Cu$_{2}$S$_{3}$Sn(110) surface [Cmc2$_{1}$], 11.4 Å thick by PBEsol => surface energy 0.45 J/m2
WIr2Al8 [Immm], (001) surface, 11.0 Å film by HSE06 (remark: doubtful: it includes the strain energy of another functional's geometry) => surface energy 2.00 J/m2
RhNi [I41/amd], (100) surface, 3.6 Å film by r2SCAN (remark: doubtful: it includes the strain energy of another functional's geometry) => surface energy 2.34 J/m2
Nb$_{3}$Rh$_{7}$(100) surface [C2/m], 20.6 Å thick by r²SCAN+D3(BJ)-ATM => surface energy 2.75 J/m2
VNbO4 [I41/a], (001) surface, 10.1 Å film by HSE06 (remark: doubtful: it includes the strain energy of another functional's geometry) => surface energy 0.16 J/m2
LaMg$_{2}$Sn$_{2}$Zn$_{2}$(11$\bar{2}$0) surface [R$\bar{3}$m], 7.0 Å thick by r²SCAN+SOC (remark: doubtful: it includes the strain energy of another functional's geometry) => surface energy 0.67 J/m2
U2AsN2 [P-3m1], (11-20) surface, 7.6 Å film by optB86b-vdW+SOC (remark: doubtful: it includes the strain energy of another functional's geometry) => surface energy 1.74 J/m2
AlO$_{3}$V(001) surface [P2$_{1}$/m], 14.0 Å thick by PBEsol (remark: not the ground state) => surface energy 0.62 J/m2
Cu$_{3}$Ge$_{2}$La(10$\bar{1}$0) surface [P6$_{3}$/mmc], 10.6 Å thick by LDA (remark: doubtful: it includes the strain energy of another functional's geometry) => surface energy 1.61 J/m2
Ag$_{2}$KSbSe$_{4}$(100) surface [I$\bar{4}$2m], 17.5 Å thick by PET-OMAD-S (machine-learned potential) (remark: doubtful: the cells may differ in a second way, such as a distortion that only some of them made, so their differences needn't come from the stated change) => surface energy 0.14 J/m2
Al$_{5}$Ni$_{3}$Pt$_{2}$(110) surface [P2/m], 5.4 Å thick by r2SCAN => surface energy 1.91 J/m2
Mg2RhAu [P4/mmm], (110) surface, 6.9 Å film by HSE06 (remark: doubtful: it includes the strain energy of another functional's geometry) => surface energy 1.28 J/m2
AuCu2Zn [Pmmm], (110) surface, 4.4 Å film by PBEsol => surface energy 1.19 J/m2
Ge$_{2}$NbSi$_{2}$W(100) surface [C2/m], 4.1 Å thick by SevenNet-l3i5 (machine-learned potential) => surface energy 0.85 J/m2
AgCu(11$\bar{2}$0) surface [R$\bar{3}$m], 4.1 Å thick by rMS-RPBEl (remark: doubtful: it includes the strain energy of another functional's geometry) => surface energy 1.12 J/m2
Cr$_{2}$MnV(100) surface [I4/mmm], 10.0 Å thick by optB86b-vdW (remark: doubtful: it includes the strain energy of another functional's geometry) => surface energy 3.46 J/m2
SrCu2As2 [P4/nmm], (100) surface, 6.4 Å film by HSE12s (remark: doubtful: it includes the strain energy of another functional's geometry) => surface energy 0.77 J/m2
Ni4CuAl5 [P4/mmm], (101) surface, 8.5 Å film by BEEF-vdW (remark: doubtful: it includes the strain energy of another functional's geometry) => surface energy 2.16 J/m2
CKN(010) surface [Cc], 6.5 Å thick by r2SCAN (remark: doubtful: it includes the strain energy of another functional's geometry) => surface energy 0.22 J/m2
AgAl$_{2}$SiSr(010) surface [Imm2], 4.4 Å thick by r²SCAN+SOC => surface energy 0.92 J/m2
Ruddlesden-Popper O$_{4}$Sr$_{2}$Ti(100) surface, 5.8 Å thick by rigid-ion Morse (force field) => surface energy 1.10 J/m2
CuIn$_{2}$Pd$_{8}$(100) surface [C2/m], 13.3 Å thick by HSE06 (remark: doubtful: it includes the strain energy of another functional's geometry) => surface energy 1.39 J/m2
GaHf$_{3}$N(110) surface [Cmcm], 6.4 Å thick by HSE06 (remark: doubtful: it includes the strain energy of another functional's geometry) => surface energy 2.30 J/m2
Sc2RuZn2 [I4/mmm], (101) surface, 12.6 Å film by SG4 (remark: doubtful: it includes the strain energy of another functional's geometry) => surface energy 1.96 J/m2
GdNbO4 [I41/a], (001) surface, 5.5 Å film by r2SCAN (remark: doubtful: it includes the strain energy of another functional's geometry) => surface energy 0.92 J/m2
Co$_{4}$FeNi$_{2}$(11$\bar{2}$0) surface [R3m], 6.1 Å thick by r2SCAN => surface energy 2.46 J/m2
Al$_{2}$CuPd(110) surface [Fm$\bar{3}$m], 12.7 Å thick by LDA (remark: doubtful: it includes the strain energy of another functional's geometry) => surface energy 1.37 J/m2
Ag$_{2}$Pd$_{5}$Zr(100) surface [I4/mmm], 4.0 Å thick by HSE12 (remark: doubtful: it includes the strain energy of another functional's geometry) => surface energy 1.45 J/m2
AgAu(001) surface [Pmma], 5.0 Å thick by HSE06 (remark: doubtful: it includes the strain energy of another functional's geometry) => surface energy 0.79 J/m2
Ni$_{2}$YZn$_{4}$(001) surface [P4$_{2}$/mnm], 10.1 Å thick by LDA (remark: doubtful: it includes the strain energy of another functional's geometry) => surface energy 1.68 J/m2
Ti2In2N [R-3m], (10-11) surface, 5.4 Å film by PBEsol => surface energy 1.74 J/m2
BaMg3 [Fm-3m], (110) surface, 11.0 Å film by vdW-DF-cx (remark: doubtful: it includes the strain energy of another functional's geometry) => surface energy 0.84 J/m2